Computed values

## CuGa3As2Te2 (P-4m2, No. 115)
HSE06+D3 results
formation enthalpy: -0.37 eV per atom

## intermetallic UTc2Ni (P4/mmm, No. 123)
r2SCAN results
elongation of the equilibrium morphology: 1
flatness of the equilibrium crystal habit: 1.04
dominant facet family's share of the equilibrium crystal shape (ECS) area: 32 %
average surface energy of the equilibrium crystal shape: 2.247 J/m²
E_form (5 nm NP): 0.091 eV per atom
particle sphericity from the Wulff construction: 0.97

## BaCu2Te2 (barium copper telluride) (Pnma, No. 62)
r2SCAN results
mass density: 6.66 g/cm^3
decomposition energy ΔE_d (compound minus competing phases): 27 meV atom⁻¹
cohesive energy per atom: 3.74 eV per atom

## ZnTi3N2 (zinc titanium nitride) (P63/mmc, No. 194), isolated B solute atom
PBEsol results
heat of solution of boron on the nitrogen sublattice: -0.50 eV
enthalpy of solution of B substituting for N at the solubility limit: 0.84 eV
misfit volume of substitutional boron on the nitrogen sublattice: 3.3 Å3

## Ba3Bi4O12 (barium bismuth oxide) (Im-3m, No. 229), (211)-oriented surface
r2SCAN results
specific surface energy: 0.81 J/m²

## intermetallic Y2Ni3 (Cmce, No. 64)
r2SCAN results
mass density: 6.80 g/cm^3
decomposition energy ΔE_d (compound minus competing phases): 11 meV atom⁻¹
cohesive energy per atom: 4.79 eV per atom
density of states at the Fermi energy: 0.65 per eV per atom

## SrCuO2(O2) (P-1)
r²SCAN+U+rVV10 results
K_0: 65 GPa

## Ba3NiIr2O9 (barium nickel iridium oxide) (P63/mmc, No. 194)
r2SCAN results
maximum local magnetic moment: 1.73 μ_B
J_s: 0.34 T
modulus of the electron spin polarization P(E_F): 100 %
ferromagnetic stabilization energy relative to the lowest competing magnetic order: 20 meV per magnetic atom

## AgCuCdSiTe4 (I-4, No. 82)
r2SCAN results
K_0: 49 GPa

## Mg2Ir5SiB2 (P4/mbm, No. 127)
r2SCAN results
net spin moment: 0.00 μB per atom

## Ti3InO (titanium indium oxide) (Pm-3m, No. 221), (100)-oriented surface
r2SCAN results
r2SCAN energy change on adsorption of H2 without dissociation: -0.48 eV

## ordered Hf0.25Zr0.75 (P63/mmc, No. 194), (11-21)-oriented surface
r2SCAN results
remark: on (11−21), O nearest to Hf and Zr, H to Zr
r2SCAN activation energy for dissociation of adsorbed H2O: 0.10 eV
r²SCAN transition state energy for dissociative chemisorption of H2O: -0.983 eV

## CaHgO2 (calcium mercury oxide) (R-3m, No. 166)
HSEsol results
theoretical bandgap: 3.74 eV

## intermetallic Ti3Al (P63/mmc, No. 194), (20-21)-oriented surface
r2SCAN results
specific surface energy: 2.12 J/m²

## ordered Li2Mg0.5Hg0.5 (P-3m1, No. 164), (10-10)-oriented surface
r2SCAN results
specific surface energy: 0.63 J/m²

## NaAlTe2 (sodium aluminum telluride) (I4/mcm, No. 140)
r²SCAN+rVV10 results
mass density: 4.42 g/cm^3
decomposition energy ΔE_d (compound minus competing phases): -5 meV atom⁻¹
cohesive energy per atom: 3.28 eV per atom

## BaCuSi2O6 (I41/acd, No. 142)
r2SCAN results
formation enthalpy: -2.69 eV per atom

## intermetallic DyTl (Pm-3m, No. 221), (111)-oriented surface
r2SCAN results
specific surface energy: 0.94 J/m²

## SmInS3 (samarium indium sulfide) (Pnma, No. 62)
r2SCAN results
formation enthalpy: -1.52 eV per atom

## Sc2TeSe2 (Fddd, No. 70)
HSE06 results
net spin moment: 0.00 μB per atom

## GdBiSe3 (gadolinium bismuth selenide) (R3m, No. 160)
r²SCAN+rVV10 results
energy separation to the next conduction band at the CBM: 0.94 eV
minimum energy spacing between the highest and second-highest valence bands near the band edge: 0.35 eV
hole effective mass in the lightest direction: 0.65 m₀
highest hole effective mass in any crystal direction: 1.10 m₀
abs(E_v↑ − E_v↓): 0.08 eV
separation ΔE between the top valence band and the next lower band at the hole band edge: 0.43 eV

## GeSe15O32 (Cm, No. 8)
HSE06+D3 results
theoretical bandgap: 4.24 eV

## SO2 (Aea2, No. 41)
r²SCAN+rVV10 results
formation enthalpy: -1.07 eV per atom

## CdSn2As2 (cadmium tin arsenide) (I41/amd, No. 141), (112)-oriented surface
r²SCAN+rVV10 results
vacuum work function: 4.91 eV